Computed values

Formula	Symmetry	Case	Theory	Remark	Result
single Co adatom on Mo(110) with Ge in a quarter of its top layer	-	-	transition-state theory on r2SCAN+rVV10	not checked against measurements; the added element's arrangement is assumed	single-path hopping rate in the most favorable direction at 25 °C 1700 s⁻¹; single-path hopping rate in the most favorable direction at 100 °C 120000 s⁻¹; single-path hopping rate in the most favorable direction at 250 °C 1.6e+07 s⁻¹; single-path hopping rate in the most favorable direction at 400 °C 2.3e+08 s⁻¹
As2Se3 (arsenic(III) selenide)	C2/m, monoclinic	Pb on the As site (Pb(As)), on the 4i site with 3 Se neighbours at a mean 2.47 Å	hybrid DFT (HSE06)	this method missed its lab check	maximum stable charge state 0.00 e; lowest stable charge state -1 e
gaseous P(OEt)3	-	name: triethoxyphosphine	binary-encounter-Bethe (BEB) theory on G0W0 levels//ωB97X-D3(BJ)	not checked against measurements	total electron-impact ionization cross section at 10 eV 0.119 Å²; total electron-impact ionization cross section at 12 eV 0.651 Å²; total electron-impact ionization cross section at 15 eV 2.81 Å²; total electron-impact ionization cross section at 20 eV 8.22 Å²; total electron-impact ionization cross section at 30 eV 16.6 Å²; total electron-impact ionization cross section at 50 eV 24.0 Å²
elemental silicon-I	-	substitutional Au neighboring substitutional Sb (Au(Si)–Sb(Si)), charge +1, spin 1/2, about Cs symmetry, nucleus: Si with 4 Si at 2.35 to 2.36 Å, 3.77 Å from the atom with the most spin, mean of 2 alike	hybrid DFT (HSE06)	the ground state is unsure; the isotropic part lacks core polarization	²⁹Si principal hyperfine coupling constant (smallest in magnitude) -13.0 MHz; intermediate-magnitude principal value of the ²⁹Si hyperfine tensor -13.6 MHz; ²⁹Si A-tensor eigenvalue of greatest magnitude -27.2 MHz
O_i at the tetragonal MoSi2(110)/N-terminated WC-type TaN(0001) coincidence-lattice interface	-	one solute atom per 0.71 nm², matched at 4:9 surface cells, rotated by 0.1°, TaN strained by 2.8% and 2.5%	RPBE	the same calculation in r2SCAN missed its lab check; an idealized interface, with no sites tried inside the TaN; the fracture surfaces are metastable	solute-induced change in the work of separation per solute atom in the Rice-Wang model, solute on the MoSi2 side after fracture (negative = embrittling) -0.99 eV
amorphous In-Ga-O with In:Ga = 1:1	-	O atom (bonded to 3 Ga; 3.81 Å from the defect) at an O vacancy holding two H (charge 0; as two H on metals; the missing O was bonded to 2 In and 2 Ga; nearest metals Ga at 2.2 Å, Ga at 2.2 Å, In at 2.3 Å, In at 2.8 Å and In at 3.4 Å)	LAK on r2SCAN geometries	such values missed their lab check; a learned potential made the glass	¹⁷O quadrupole coupling constant (C_Q) 4.53 MHz
amorphous In-Ga-Zn oxide (In:Ga:Zn = 1:3:6)	-	Ga atom (with a share of the trapped electrons; neighbours O at 1.90, 1.94 and 1.99 Å; nearest metal Zn at 2.47 Å; 1.79 Å from the defect) at an O vacancy holding one H (charge -1; as H on metal; the missing O was bonded to 1 Ga and 3 Zn; nearest metals Zn at 1.7 Å, Ga at 1.8 Å, Zn at 2.1 Å, Zn at 2.1 Å and Ga at 3.4 Å)	DFT (r2SCAN)	a learned potential made the glass; it may ionize in a larger cell; metals trap two of the electrons, and in HSE06 such forms are almost never as stable as charge +1	increase in s-electron count within the atomic sphere relative to the same atom without the defect 0.15
α-cristobalite SiO2(101) with a single-silanol density of 4.9 nm⁻²	-	loss peak (mostly the O-H stretch of hydrogen-bonded OH bonded to Si) in the infrared difference spectrum (after less before, reacting groups only, field normal to the surface, 20 cm-1 line width) of the step Zr-O-H* + Hf(NMe2)4 → Zr-O-Hf(NMe2)3* + HNMe2 (earlier: ZrCl4 binds at O-H and loses Cl as HCl, then H2O replaces the grafted group's Cl with OH, releasing HCl (three times)), 1.6 nm² cell	r2SCAN+rVV10	such values missed their lab check in r2SCAN+rVV10; the product may have lower forms	ω_harm 3368 1/cm